Simulation summary

At the PET-MAD, by heating in classical dynamics level, MgAuGa (#189) (temperature: 800) shows a Ts (first symmetry-changing transition of the MD-averaged structure, universal ML potential) of 75 K.